DFT results

* hcp magnesium in P63/mmc, No. 194, -3% biaxial strain parallel to (0001): PET-OMAD-S (machine-learned potential) energy relative to the unstrained cell 10.98 meV/atom, mean in-plane stress, positive in tension -2.816 GPa
* zinc-blende InP in F-43m, -0.75% biaxial strain in the (111) plane: GFN1-xTB (tight binding) energy relative to the unstrained cell 1.136 meV/atom, mean in-plane stress, positive in tension -0.924 GPa